Compound  Space group  System  observed  Functional  Remark  Result
Pt<sub>2</sub>Ag<sub>3</sub> intermetallic  Immm  -  -  HSE06  -  calculated bandgap energy 0.00 eV
ordered Mg<sub>0.75</sub>Zn<sub>0.25</sub>O  Pm-3m  at 5 GPa  -  mBJ  -  calculated minimum vertical band gap 6.069 eV
Sn<sub>2</sub>Si<sub>7</sub>C  R3m  +1.5% biaxial strain in the (0001) plane  -  r2SCAN  -  volume 21.1 Å^3/atom
Zr<sub>3</sub>Pt<sub>2</sub>LiZn<sub>3</sub> intermetallic  P-62m  -  -  r²SCAN+SOC  -  formation energy from the elements -0.67 eV per atom
CaPd<sub>5</sub> intermetallic  P6/mmm  -  -  PBEsol  -  compression modulus 138 GPa
zinc-blende beryllium telluride  -  -  smallest direct gap 4.1 eV (zinc blende, 300 K, optical reflection)  DD-RSH-CAM  -  calculated minimum vertical band gap 4.719 eV
calcium manganese fluoride (CaMnF<sub>6</sub>)  R-3  -3% uniaxial strain along [0001]  -  TM  -  net magnetic moment μ 0.38 Bohr magnetons per atom
strontium scandium telluride (SrScTe<sub>3</sub>)  C2/m  -  -  r2SCAN  -  compression modulus 29 GPa
GaIn<sub>3</sub>P<sub>2</sub>Sb<sub>2</sub>  R3m  +3.6% biaxial strain in the (0001) plane  -  r2SCAN  -  strain perpendicular to the (0001) plane -1.806 %
LaTi2Zn  P4mm  -  -  HSE03+SOC  -  calculated bandgap energy 0.00 eV
NbRhPb  F-43m  -  -  revM06  -  calculated minimum vertical band gap 2.997 eV
Al<sub>2</sub>InP<sub>2</sub>Sb  Cm  -  -  LDA  -  polycrystalline shear wave velocity 3.004 km/s; Θ<sub>D</sub> (elastic) 345.6 K
CoFeMn<sub>2</sub>Ba<sub>2</sub>P<sub>4</sub>  C222  -  -  MS0  doubtful: a missing or small moment may come from starting with too little spin, or none  formation energy from the elements -0.66 eV per atom
ordered In<sub>0.25</sub>Al<sub>0.75</sub>N  Amm2  -2.4% uniaxial strain along [100]  -  B1WC  -  calculated bandgap energy 3.02 eV
Ba3Lu2Se6  I4/mmm  -  -  r2SCAN  without LO-TO splitting  highest optical phonon frequency at Γ 236 cm^-1
Nb<sub>4</sub>CoIr<sub>3</sub> intermetallic  I4/mmm  -  -  PBEsol  -  compression modulus 267 GPa
FeCo4Ge3  P4/mmm  -  -  PBEsol  -  formation energy from the elements -0.10 eV per atom
SrPbS2  P4/mmm  -  -  LDA  -  harmonic mean of the directional hole effective masses 0.114 m₀
Sb3AlN3P  P3m1  -  -  r²SCAN+SOC  -  DOS near E<sub>F</sub> (about ±0.2 eV) 0.127 states/eV per atom
ScMg<sub>2</sub> intermetallic  Cmcm  -  -  HSE06  -  calculated bandgap energy 0.00 eV
AgBiOSe  P4/nmm  +1.5% biaxial strain in the (110) plane  -  SevenNet-l3i5+D3(BJ) (machine-learned potential)  -  lowest zone-centre optic mode frequency (negative when imaginary) 25.75 cm^-1
Ba<sub>2</sub>CoGa intermetallic  R3m  -  -  PBEsol  without LO-TO splitting  highest optical phonon frequency at Γ 201 cm^-1
Cu<sub>2</sub>SiSe<sub>3</sub>  Imm2  at 0.5 GPa  -  PBEsol  -  DOS near E<sub>F</sub> (about ±0.2 eV) 0.105 states/eV per atom
Pb4CdTeSe4  I4/m  -  -  r2SCAN  doubtful: the cell and its end members may not have kept one structure  alloy formation enthalpy from the I4/m parent compounds Pb<sub>4</sub>CdTe<sub>5</sub> and Pb<sub>4</sub>CdSe<sub>5</sub> 11.18 meV/atom